DFT results

| formula | symmetry | case | functional | calculated widest gap near the Fermi level [eV] | calculated gap between filled and empty levels [eV] | observed |
|---|---|---|---|---|---|---|
| GaInO3 | R32 | - | LDA | 1.552 | 1.552 | GaInO3 (β-Ga2O3 type, C2/m): band gap 3.3 eV (approximate) |
| Ga3As2Sb | Cm, #8 | neutral antimony on the arsenic site (site 1 of 4), supercell of 36 atoms | r2SCAN0 | 2.065 | 2.065 | - |
| 15R-SiC | - | nitrogen substitutional on carbon (site 3 of 5), on 1 of 20 sublattice sites | GFN1-xTB (tight binding) | 2.179 | 0.000 | undoped SiC (15R, R3m): band gap 3.02 eV (0 K, indirect) |
| Si3GeO8 | C2 | - | PBE+D3 | 4.814 | 4.814 | - |
| Bi2Te3 | - | neutral vacancy on the tellurium sublattice (6-fold site) in a sheet, supercell of 35 atoms | HSE06 | 0.739 | 0.594 | - |
| Zn3SeTe2 | P3m1, #156 | neutral interstitial oxygen atom, supercell of 36 atoms | LDA | 0.577 | 0.577 | - |
| InAlSc4N6 | Cmmm, #65 | neutral vacancy on the nitrogen sublattice (site 1 of 4), supercell of 24 atoms | HSE06 | 0.381 | 0.000 | - |
| InAlBN3 | Cm | neutral In-on-Al antisite (site 1 of 2), 36-atom cell | HSE06@PBE | 2.009 | 2.009 | - |